| compound | symmetry | method | absorption of a small sphere in water (400 to 700 nm) [μm²/μm³] | absorption of a small sphere in water (700 to 1350 nm) [μm²/μm³] |
|---|---|---|---|---|
| Sc$_{3}$CoAl$_{3}$Ge$_{2}$ | P-62m | r2SCAN | 10 | 3.4 |
| La$_{3}$YS$_{4}$ | C2/m | r2SCAN | 52 | 7.9 |
| V3Au | Cmmm | r2SCAN | 11 | 3.6 |
| CaNi$_{4}$Ga$_{8}$ | I4/mmm | r2SCAN | 13 | 4.8 |
| Ba$_{2}$MgPd$_{3}$Sn$_{4}$ | P-4m2 | r2SCAN | 30 | 6.5 |
| La$_{4}$PtGa$_{12}$ | Im-3m | r2SCAN | 13 | 3.6 |
| Y$_{2}$ScAs$_{2}$ | P4/mbm | r2SCAN | 12 | 5.6 |
| Ca$_{2}$LaSnO | P4/mmm | r2SCAN | 13 | 11 |